Simulation summary

ScPd<sub>6</sub>Sn [P4/mmm] was studied in r²SCAN, where its d<sub>NN</sub>(Pd–Pd) equals 2.80 Å, its first-neighbor distance r(Pd–Sn) equals 2.81 Å and its first-neighbor distance r(Sc–Pd) equals 2.81 Å. Within r2SCAN+U, Sr2Ni(SeO3)2Cl2 [P21/c] is found to have a calculated direct band gap of 3.89 eV. Na<sub>2</sub>Ba(SeO<sub>3</sub>)<sub>2</sub> [P-1] was studied in r2SCAN shifted to the HSE06 gap, where its n at 589 nm along the indicatrix axis 18° from the crystallographic c axis equals 1.65, its refractive index at 589 nm in a direction 53° from the a axis equals 1.78 and its real part of the refractive index at 589 nm with the electric field 23° off the b axis equals 1.80. Ba3LaAg4 [P4/mmm] was studied in r²SCAN, where its barium 5p occupation number per atom equals 6.0, its band center ε_5p − E<sub>F</sub> of occupied Ba states equals -14.40 eV, its lanthanum 5d occupation number per atom equals 2.4, its band center ε_5d − E<sub>F</sub> of occupied La states equals -1.73 eV, its lanthanum 4f occupation number per atom equals 0.1 and its band center ε_4f − E<sub>F</sub> of occupied La states equals -1.75 eV. In the lab, S (Fddd) shows a refractive index of 2.038 (native sulphur). In the lab, S (α, orthorhombic, Fddd) shows a size of the birefringence of 0.288 (at 589 nm). sulfur [P2<sub>1</sub>2<sub>1</sub>2<sub>1</sub>] was studied in r2SCAN+rVV10 shifted to the HSE06 gap, where its n<sub>∞</sub> equals 2.34, its high-frequency dielectric constant equals 5.48, its refractive index at 589 nm equals 2.49, its long-wavelength refractive-index anisotropy equals 0.301, its birefringence at 589 nm equals 0.376 and its direct absorption edge (α = 1 μm⁻¹) equals 2.86 eV. Within r²SCAN, Sc3Mn [Cmcm] is found to have a ⟨μ<sub>spin</sub>(Mn)⟩ within atomic spheres of 3.84 μB. Within HSE06, CsRb<sub>2</sub>LaBr<sub>6</sub> [P2<sub>1</sub>/c] is found to have a calculated band-gap energy of 5.71 eV. Within r²SCAN, Ba2PdTaO6 [Fm-3m] is found to have a Ba 5d projected DOS at the Fermi level (states/eV per Ba atom) of 0.002, a Pd 4d projected DOS at the Fermi level (states/eV per Pd atom) of 0.53, a Ta 5d projected DOS at the Fermi level (states/eV per Ta atom) of 0.044 and an O 2p projected DOS at the Fermi level (states/eV per O atom) of 0.096. Within r²SCAN, HfNb<sub>11</sub> [Cmmm] is found to have an unscreened free-carrier plasma energy ħω_p of 6.14 eV, a lowest of the three principal unscreened plasma energies of 5.62 eV, an energy of the lowest-lying plasmon of 10.37 eV, a plasmonic quality factor −ε<sub>1</sub>/ε<sub>2</sub> at 633 nm of 0.32, an absorptance averaged over the solar spectrum in the opaque limit of 30 % and a visible light transmittance of a 10 nm film of 26 %. Within r²SCAN, Cr5Ge3 [I4/mcm] is found to have a fractional change in magnetic moment per fractional change in volume of 1.13 and a bulk modulus B of 80.8 GPa. Y<sub>2</sub>MgZn<sub>6</sub> [P-3m1] was studied in r²SCAN, where its volume equals 18.7 Å³ per atom. Within r²SCAN, RhAsO<sub>4</sub> [Cmmm] is found to have an ε<sub>2</sub>^inter(3 eV) of 3.3 and an ε<sub>2</sub>^inter(5 eV) of 7.3. Within r2SCAN+rVV10, Pb<sub>2</sub>IBrF<sub>2</sub> [P4mm] is found to have an ab-plane hole mass of 1.1 mₑ and a c-axis hole mass m<sub>h</sub>,c of 0.99 mₑ. Tb<sub>6</sub>CoTe<sub>2</sub> [Pmc2<sub>1</sub>] was studied in r2SCAN+rVV10, where its net magnetic moment excluding 4f moments equals 0.00 μB per formula unit. silver indium molybdate [C2] was studied in r²SCAN, where its magnetization equals 0.00 T. Within HSE06, C<sub>9</sub>H<sub>24</sub>Cl<sub>2</sub>N<sub>2</sub>O [P-1] is found to have a calculated direct band gap of 6.92 eV and a calculated band gap including spin-orbit coupling of 6.91 eV. CdBeTe<sub>2</sub> [Pmn2<sub>1</sub>] was studied in r2SCAN+rVV10, where its shear modulus equals 23.5 GPa, its Young modulus equals 60.8 GPa, its negative ratio of transverse to axial strain equals 0.29, its theoretical density equals 5.61 g/cm^3, its bulk modulus B equals 49.0 GPa and its A<sub>U</sub> equals 0.66. Within r²SCAN, Zr<sub>4</sub>AuC<sub>2</sub>S [P-6m2] is found to have a real dielectric function ε<sub>1</sub>(633 nm) of -0.61 and an Im(ε) at 633 nm of 12. Zr4AlSi [I422] was studied in r²SCAN, where its V<sub>zz</sub>(Zr) equals 7.50 ×10²¹ V/m², its asymmetry parameter η of the Zr EFG tensor equals 0.49, its absolute value of eQV_zz/h at the zirconium nucleus equals 31.9 MHz, its maximum zirconium nuclear quadrupole resonance (NQR) frequency equals 9.17 MHz, its V<sub>zz</sub>(Al) equals 2.82 ×10²¹ V/m² and its asymmetry parameter η of the Al EFG tensor equals 0.00. Ba<sub>5</sub>Ag<sub>4</sub>Zn [P4/mmm] was studied in r²SCAN, where its shear modulus equals 12.4 GPa, its Young modulus equals 31.8 GPa, its negative ratio of transverse to axial strain equals 0.29, its theoretical density equals 5.79 g/cm^3, its bulk modulus B equals 25.1 GPa and its A<sub>U</sub> equals 0.00. CrMnRh2 [P4/mmm] was studied in r²SCAN, where its magnetization equals 0.15 T and its spin polarization P at the Fermi energy equals -6 %. Within r2SCAN shifted to the HSE06 gap, Ce1 F2 La1 S2 [P4mm, tetragonal] is found to have a calculated absorption onset energy minus bandgap of 0.02 eV, a direct absorption edge (α = 10 μm⁻¹) of 4.72 eV, a direct contribution to the absorption coefficient at 589 nm of 0.00 per μm and an ideal solar conversion efficiency of a 0.5 micron thick PV cell without phonon-assisted absorption of 15.5 %. Within r²SCAN, Sr<sub>2</sub>Pd<sub>4</sub>Ga<sub>3</sub>Sb [P-4m2] is found to have a density of states at the Fermi level with spin-orbit coupling of 0.37 per eV per atom. Zr<sub>2</sub>Co<sub>3</sub>Pt<sub>3</sub> [Pmmm] was studied in r²SCAN, where its Zr 4d projected DOS at the Fermi level (states/eV per Zr atom) equals 0.13, its Co 3d projected DOS at the Fermi level (states/eV per Co atom) equals 0.49 and its Pt 5d projected DOS at the Fermi level (states/eV per Pt atom) equals 0.080.